Computed values

[PBE+D3(BJ)] InGaSe₂ (R3m, no. 160), under biaxial strain of -1% in the (0001) plane: volume = 26.3 Å³/atom